CaNb2O6 in Pbcn, electrons / HSE06 + spin-orbit coupling (remark: The electrons are so heavy that they may hop rather than move in bands, which the calculation assumes) / S (600 K, doping 1e+18 cm⁻³): -843 μV/K / S (600 K, doping 1e+19 cm⁻³): -645 μV/K / S (600 K, doping 1e+20 cm⁻³): -446 μV/K / S (600 K, doping 1e+21 cm⁻³): -246 μV/K